Calculated properties

DFT (r2SCAN) gives a Ta substitutional on Zr (TaZr) in strontium lanthanum zirconium oxide SrLa2ZrO6 (space group R3, #146) (1 of 4 replaced) a substitution energy of 2.89 eV.
DFT (PBEsol) gives Bi substituting for As in YZrAs (space group P4/nmm) (1 in 8) a substitution energy of 1.48 eV.
DFT (PBEsol) predicts that a Zn substitutional on Mn (ZnMn) (site 2 of 3) in manganese chromium oxide Mn4CrO8 (space group C2/m, #12) (1 of 8 replaced) (remark: not the ground state) has a substitution energy of 0.21 eV.
DFT (r2SCAN) gives a Ge substitutional on Sn (GeSn) (site 1 of 3) in C2Si11Sn3 (space group P3m1, #156) (1 of 9 replaced) a substitution energy of -0.90 eV.
DFT-LDA predicts that a Te substitutional on Se (TeSe) (site 4 of 4) in tungsten molybdenum selenide W3MoSe8 (space group P-6m2, #187) (1 of 24 replaced) (remark: doubtful: it includes the strain energy of another functional's geometry) has a substitution energy of 0.84 eV.
DFT (r2SCAN) gives a Ga substitutional on Si (GaSi) (3-fold site) in zirconium platinum silicide ZrPtSi2 (space group Cmcm, #63) (1 of 36 replaced) (remark: doubtful) a substitution energy of 0.44 eV.
hybrid DFT (HSE06) gives a Sb substitutional on Mo (Sb_Mo) (site 1 of 2) in molybdenum vanadium tin sulfide Mo2VSnS8 (space group P3m1, #156) (1 of 6 replaced) (remark: doubtful: it includes the strain energy of another functional's geometry) a substitution energy of 4.72 eV.
r2SCAN+rVV10 predicts that Se substituting for O (site 3 of 3) in ZrMo2O8 (space group C2/m) (1 in 48) (remark: doubtful: the cells may differ in a second way, such as a distortion that only some of them made, so their differences needn't come from the stated change) has a substitution energy of 3.75 eV.
DFT-LDA predicts that a P substitutional on Ge (PGe) in GeSi6Sn (space group Pmm2, #25) (1 of 4 replaced) (remark: doubtful: it includes the strain energy of another functional's geometry) has a substitution energy of 0.11 eV.
hybrid DFT (HSE06) gives a Cd substitutional on Mg (CdMg) in intermetallic MgRhPdZn (space group F-43m, #216) (1 of 8 replaced) a substitution energy of 0.97 eV.
rVV10 predicts that Se substituting for Te (site 1 of 6) in ScBi2SbTe6 (space group Pm) (1 in 24) has a substitution energy of -0.43 eV.
hybrid DFT (HSE06) predicts that a Cl substitutional on Te (ClTe) (next to 2 Hg and 2 Zn) in Hg2SeTe3Zn2 (space group P-4m2, #115) (1 of 12 replaced) (remark: doubtful: it includes the strain energy of another functional's geometry) has a substitution energy of 0.37 eV.
DFT (PBEsol) predicts that a Co substitutional on Pd (CoPd) in intermetallic MnFe2Pd2Ni7 (space group P-4m2, #115) (1 of 8 replaced) has a substitution energy of 0.16 eV.
DFT (PBEsol) gives a Sb substitutional on Te (SbTe) (site 2 of 3) in Pb6SSe2Te3 (space group P1, #1) (1 of 6 replaced) (remark: doubtful) a substitution energy of 1.19 eV.
r2SCAN+SOC predicts that Ag substituting for Ti in B2 TiRu (space group Pm-3m) (1 in 16) has a substitution energy of 3.04 eV.
PBEsol+D3(BJ) gives a Ga substitutional on Si (GaSi) (site 1 of 4) in C5Si4Sn (space group P3m1, #156) (1 of 16 replaced) (remark: doubtful: it includes the strain energy of another functional's geometry) a substitution energy of 2.02 eV.